Simulation summary

Within PBE, Pt2GeSi (space group Pmn21, orthorhombic) (ε_biax = +1.5% in the (010) plane) is found to have a volume of 16 Å³/atom.
Within MACE-MPA-0 (machine-learned potential), Mg6SeTe5 (space group Cmmm, orthorhombic) (ε_biax = +1.6% in the (001) plane) is found to have a volume of 26 Å³/atom.